First-principles data

Task: estimate the r2SCAN+rVV10//rev-vdW-DF2 result for CNH* on Al/Ni-terminated NiAl(110) (remark: the same calculation in rev-vdW-DF2 missed its lab check).
Answer: formation energy (against CH4(g), NH3(g) and H2(g)) 2.12 eV

Q: What does DFT (r2SCAN) give for an O atom (bonded to 3 In; to 2 In and 1 Ga without the defect; 3.55 Å from the defect) at interstitial H (charge +1; as a hydroxyl; nearest metals In at 2.7 Å, In at 2.7 Å, In at 2.8 Å, In at 3.0 Å and In at 3.1 Å) in amorphous InGaZnO_x (In/Ga/Zn molar ratio 4/1/1) (remark: not checked against measurements; a learned potential made the glass; the structure isn't a minimum in HSE06; includes a lasting rearrangement of the glass; without the cell's charged background, about 0.2 eV higher per unit of positive charge; with the core hole its sign may differ)?
A: The initial-state O 1s binding-energy shift (relative to its element's mean in the defect-free film) is -0.87 eV and the initial-state O 1s binding-energy shift (relative to the same atom without the defect) is 0.04 eV.

Q: What does ωB97M-V/SMD//B3LYP-D4 give for TS3 of the aqueous Si(NHSiH₃)₂(NH₂)-NH₂ + H2O reaction assisted by H₃PO₄ (Si–N cleavage, cluster model of SiN_x) (3 further explicit waters, etchant at 1 mol/L, associative path; at this point: Si-O forms)?
A: The Si-N Wiberg bond order (bond to the leaving group) is 0.50, the intrinsic atomic orbital charge on the central Si is 1.71 e, the intrinsic atomic orbital charge on the leaving N is -0.75 e and the Si-O Wiberg bond order (forming bond) is 0.17.

Task: estimate the HSE06 (relaxed in HSE06) result for H_i in low-density a-InGaZnO₄ (ρ = 5.53 g/cm³) (S4 (168-atom structural model)) (remark: a learned potential made the glass; not checked against measurements; the RPA puts such levels lower in energy; corrected for the glass's own relaxation).
Answer: transition level below conduction band (+1/-1, between each charge's most stable site, counting only the hydride at -1) -0.69 eV and transition level below conduction band (+1/-1, between each charge's most stable site) -0.16 eV